compound  symmetry  system  method  remark  result
wurtzite-type Al0.75Sc0.25N with gallium substituted on 8.33% of the cation sites  -  (0001) film, 0% biaxial strain, one Al32Sc12Ga4N48 SQS  DFT (PBEsol)  not checked against measurements  clamped static relative permittivity perpendicular to the c axis 9.75; static relative permittivity εr along c at constant strain 12.76
beta-Ga2O3  C2/m  interstitial C, charge +4  DFT (r2SCAN)  such values missed their lab check  initial-state ΔEB(O 1s) w.r.t. perfect crystal (one atom at r = 3.4 Å from defect center, higher-valued of 2 site types at this r) 1.65 eV; defect-induced change in the 1s binding energy of one oxygen atom 3.8 Å from the center of the defect (initial-state model, relative to the perfect crystal) 1.85 eV
gaseous NiS⁺  -  quartet, cation of: nickel monosulfide  PBE0-D3(BJ)//ωB97X-D3(BJ)  the doublet is spin-contaminated, so the true gap may differ much  electronic energy difference E(doublet) − E(quartet) 0.21 eV
gas-phase reaction cyclo[C(CH2CH3)(SiCl3)CHCHCHCH] → cyclo[C(CHCH3)CHCHCHCH] + SiHCl3  -  -  CCSD(T)//PBE0-D3(BJ)  the same calculation in ωB97M-V missed its lab check on main-group barriers  activation enthalpy of an individual reaction step at 298 K 317.3 kJ mol⁻¹
pristine TiN(100)  -  tetrakis(dimethylamido)molybdenum adsorbed on a full inhibitor layer of bis(dimethylamino)dimethylsilane (bound by SiMe2(NMe2)2 → SiC4H12N* + C2H6N*; 1.1 per nm²), 1.78 nm² supercell  r2SCAN+rVV10  its electronic state is in doubt  minimum H(molecule)–Ti(surface) distance 2.99 Å; z(Mo, precursor) − z(top heavy atom, undisturbed layer) 3.0 Å; sum of the Bader net atomic charges over the adsorbed molecule -0.01 e
gaseous La(NH2)3  -  name: triamidolanthanum  ωB97X-D3(BJ)  -  centre-to-ligand La–N distance 2.316 Å; N–La–N angle 120 °
reactant-side complex (gas-phase ligand exchange, MoOCl4 + AlH(CH3)2 → MoH(O)Cl3 + Al(CH3)2Cl)  -  S = 0  PW6B95-D3(BJ)//ωB97X-D3(BJ)  not checked against measurements  enthalpy minus the summed enthalpies of the isolated reactants, all at 298 K -44.6 kJ mol⁻¹
amorphous In-Zn oxide (In:Zn = 2:1)  -  In atom (bonded to 5 O; 3.60 Å from the defect) at an O vacancy (charge 0; the missing O was bonded to 3 In; nearest metals In at 1.6 Å, In at 2.0 Å, In at 2.3 Å, In at 3.6 Å and In at 3.6 Å)  DFT (r2SCAN)  not checked against measurements; a learned potential made the glass; it may ionize in a larger cell; with the core hole its sign may differ  initial-state In 1s core-level binding energy shift relative to the In average in the defect-free film 0.34 eV; initial-state ΔBE(In 1s) vs. the same atom without the defect 0.03 eV